[r²SCAN+rVV10] Fe2 Te1 [#164]: nearest neighbours (Fe–Fe) = 2.29 Å, nearest neighbours (Fe–Te) = 2.64 Å
[DFT-r2SCAN] Ge4 Nb3 Sc2(0 1 0) surface [#62], outermost layer Ge, subsurface Sc: outer atoms move out from slab middle (Ge) = -0.04 Å
[DFT-HSE06] HfZrO4 [Pc], Ta on Hf's site next to a vacancy of Hf, an ordered alloy (remark: the host may rearrange around Ta_Hf–v_Hf(0); v_Hf(0) can rearrange into a lower defect; the host may rearrange around v_Hf(0); v_Hf can rearrange into a lower defect): binding energy (positive if they attract) (between neutral defects) = 3.49 eV
[r²SCAN with HSE06 band edges] La2 O7 Zr2 [#12], point defect Zr(i) (remark: further charges may be stable): unpaired electrons (charge -3) = 1
[r²SCAN with HSE06 band edges] Al4SiO8 [C2/m], Al vacancy, site 4i at 0.46 0 0.28, in the growth that favours it most: formation energy with Fermi level at valence band top (charge +1) = 4.51 eV, formation energy with Fermi level at valence band top (charge -2) = 7.67 eV, formation energy with Fermi level at valence band top (charge -3) = 11.22 eV
[DFT-r2SCAN] BeO [P63/m], (0001) surface, ending in BeO over BeO: empty surface states below conduction bottom = 0.44 eV, tensile surface stress averaged over directions = -0.2 N/m
[DFT-r2SCAN] Cu1 Gd3 S7 Si1(11-20) surface [#173], outermost layer Gd (out of GdS), subsurface Gd, S (out of GdS) and S, from the bulk band edges: electron affinity = 2.30 eV
[r²SCAN with HSE06 band edges] As5 Co5 Ta4 [#82], point defect Si(As), at (x, y, z) = (0.09, 0.21, 0.75), Wyckoff 8g (remark: further charges may be stable): zero phonon line (electron capture at charge 0) = 0.97 eV, relaxation energy (electron capture at charge 0) = 0.28 eV, mean phonon energy (electron capture at charge 0) = 30 meV, lower bound on the Huang Rhys factor (electron capture at charge 0) = 9.4, classical barrier to nonradiative capture (electron capture at charge 0) = 0.42 eV, emission peak if radiative (electron capture at charge 0) = 0.69 eV
[r²SCAN with HSE06 band edges] O8 Sr6 Ti1 [#225], point defect Cl(O), at (0.2, 0, 0) on a 24e lattice site (remark: further charges may be stable): zero phonon line (hole capture at charge 0) = 3.68 eV, relaxation energy (hole capture at charge 0) = 1.26 eV, mean phonon energy (hole capture at charge 0) = 59 meV, lower bound on the Huang Rhys factor (hole capture at charge 0) = 21.3, classical barrier to nonradiative capture (hole capture at charge 0) = 1.17 eV, emission peak if radiative (hole capture at charge 0) = 2.42 eV
[DFT-r2SCAN] N6 Sc5 Ta1 [#12]: nearest neighbours (Ta–N) = 2.17 Å, nearest neighbours (Sc–N) = 2.23 Å
[DFT-r2SCAN] Al3 C8 V12 [#193], isolated Ag impurity (remark: it replaces Al): heat of solution at saturation = 0.65 eV, change of volume = 3.1 Å³ per solute atom
[r²SCAN with HSE06 band edges] orthorhombic Cs2SO4, point defect H(i), at the chemical potential limit most favorable to the defect: formation energy with Fermi level in mid gap = 1.89 eV
[DFT-r2SCAN] BaSF [C2/m]: nearest neighbours (S–S) = 2.10 Å, nearest neighbours (Ba–F) = 2.65 Å
[r²SCAN+U] SrMoSiO5 [C2/c], (110) surface, ending in SiO over O, from the bulk band edges: ionization potential = 6.58 eV
[DFT-HSE06] Ca1 Nb2 O6(0 0 1) surface [#12], outermost layer half a plane of Ca, subsurface O, from the bulk band edges: electron affinity = 1.07 eV
[DFT-r2SCAN] Mg1 O12 P3 Ti2(11-26) surface [#167], outermost layer O (out of 4 O), subsurface 2 O, O (out of P2O), 2 Ti, PO3, half a plane of Mg, 2 P (out of P2O), 3 O (out of 4 O) and O: mean surface energy = 0.79 J/m², mean tensile surface stress averaged over directions = 0.7 N/m